Computed values

MgNb6O16 (P1), temperature: 300
functional: Boltzmann equation in PET-MAD, on a structure that the potential relaxed and DFT didn't
mean LTC at 300 K (phonon Boltzmann equation, machine-learned force field): 3.83 W/(m·K)
phonon thermal conductivity in the direction of highest conductivity at 300 K from Boltzmann transport calculations with an ML potential: 4.47 W/(m·K)
phonon thermal conductivity κ_ph in the direction where it is lowest, from the Boltzmann equation with an ML potential at 300 K: 3.26 W/(m·K)
ratio of maximum to minimum directional lattice thermal conductivity at 300 K from the Boltzmann transport equation with a machine learning interatomic potential: 1.37
average isotopically pure lattice thermal conductivity at 300 K (BTE, machine-learning potential): 3.83 W/(m·K)
mode-averaged relative phonon linewidth ⟨Γ/ω⟩ (MLFF + BTE, 300 K): 2.59 %

ZrSnO4 (zirconium tin oxide) (Cmmm, No. 65), temperature: 300
functional: Boltzmann equation in PET-MAD, on a structure that the potential relaxed and DFT didn't
mean LTC at 300 K (phonon Boltzmann equation, machine-learned force field): 28.96 W/(m·K)
phonon thermal conductivity in the direction of highest conductivity at 300 K from Boltzmann transport calculations with an ML potential: 38.08 W/(m·K)
phonon thermal conductivity κ_ph in the direction where it is lowest, from the Boltzmann equation with an ML potential at 300 K: 23.31 W/(m·K)
ratio of maximum to minimum directional lattice thermal conductivity at 300 K from the Boltzmann transport equation with a machine learning interatomic potential: 1.63
average isotopically pure lattice thermal conductivity at 300 K (BTE, machine-learning potential): 29.81 W/(m·K)
mode-averaged relative phonon linewidth ⟨Γ/ω⟩ (MLFF + BTE, 300 K): 1.25 %

ScZr4Os5 intermetallic (P4/m, No. 83), (1 0 0)-oriented surface
functional: r2SCAN
vacuum work function: 3.6 eV

Bi3Ir8Sb5Se6S2 (R3, No. 146)
functional: r2SCAN
volume per atom: 20 Å³/atom

Bi3Rh3O11 (bismuth rhodium oxide) (Pn-3, No. 201)
functional: r2SCAN
remark: the magnetic order is undecided
net spin moment: 0.0 Bohr magnetons per atom

MgZn2As2 (magnesium zinc arsenide) (P-3m1, No. 164), temperature: 600, bands: hse06, carriers: electrons, doping: 19
functional: r2SCAN's bands fitted to HSE06's (with spin-orbit coupling)
HSE06+SOC band gap of the bands used: 0.58 eV

CaNiO2 (R-3m)
functional: r2SCAN, Reuss's bound at 300 K
r2SCAN-calculated K_Reuss at 300 K: 147.9 GPa

LiCu2Sn intermetallic (P63/mmc, No. 194), (11-20)-oriented surface
functional: r2SCAN
vacuum work function: 4.1 eV